DFT results

tetragonal Al₂Fe₆N (P4/mmm, #123) by DFT (PBEsol) -> magnetic moment 1.0 μB per atom
orthorhombic SnFeMn (Pnma, #62), -2.4% biaxial strain parallel to (001) by r2SCAN meta-GGA -> magnetic moment 1.9 μB per atom
monoclinic PdMnO₄ (C2/m, #12) by r²SCAN+D3(BJ) -> magnetic moment 0.5 μB per atom
monoclinic NbCrSr₂O₆ (C2/m, #12), (110)-layered antiferromagnetic order by r2SCAN meta-GGA -> magnetic moment 0.0 μB per atom